Calculated properties

BaNdV2O5 (P4/mmm) (on the lattice of BaNdMn2O5) was studied in PBEsol+SOC (remark: doubtful), where its density of states within about 0.2 eV of the Fermi level equals 1.139 states/eV per atom.